formula  method  log10 of the forward rate constant in s⁻¹ (200 °C)  log10 of the forward rate constant in s⁻¹ (300 °C)  log10 of the forward rate constant in s⁻¹ (400 °C)  log10 of the backward rate constant in s⁻¹ (300 °C, per site at unit coverages)
decomposition of surface-bound SiF2N(CH3)2 to surface-bound N(CH3)2 and SiF2 on silicon-terminated NiSi2(111)  harmonic transition-state theory on RPBE//rev-vdW-DF2  7.3  8.3  9.1  7.3